With PBEsol on HSE06 geometries, we obtain for a Ga-on-As antisite complexed with N incorporated on the As sublattice in GaAs (charge -1, spin 1/2, about C1 symmetry, nucleus: Ga with 4 Ga at 2.38 to 2.50 Å, part of the defect and with the most spin) an atomic spin population (Voronoi partitioning) of 0.196 electrons.

Calculations on Mg on Hf's site next to W on Hf's site in HfZrO4 (Pc) (polar orthorhombic phase, Hf and Zr in alternate (001) planes, charge -1, spin 1/2, about C1 symmetry, nucleus: Hf with 7 O at 2.03 to 2.26 Å, 3.81 Å from the atom with the most spin) with HSE yield an atomic spin population (Voronoi partitioning) of 0.003 electrons and a d-projected spin magnetization within the atom's PAW sphere of 0.002 electrons.

Calculations on Y incorporated on the Al sublattice complexed with H in an interstitial position in AlN (charge 0, spin 1/2, about Cs symmetry, nucleus: Y with 1 H at 2.15 Å and 5 N at 2.16 to 2.90 Å, part of the defect, 2.15 Å from the atom with the most spin) with PBEsol on HSE06 geometries (remark: this charge is never the stable one) yield an atomic spin population (Voronoi partitioning) of 0.022 electrons.

Calculations on Ag on C's site in C (Fd-3m) (charge -2, spin 1/2, about Cs symmetry, nucleus: Ag with 12 C at 1.90 to 2.59 Å, part of the defect, 1.91 Å from the atom with the most spin) with HSE yield an atomic spin population (Voronoi partitioning) of 0.228 electrons, an integrated s spin density inside the atomic PAW sphere of -0.003 electrons, a PAW-sphere p spin population of the atom of 0.046 electrons, a d-projected spin magnetization within the atom's PAW sphere of 0.150 electrons and a f-orbital spin population in the atom's PAW sphere of 0.002 electrons.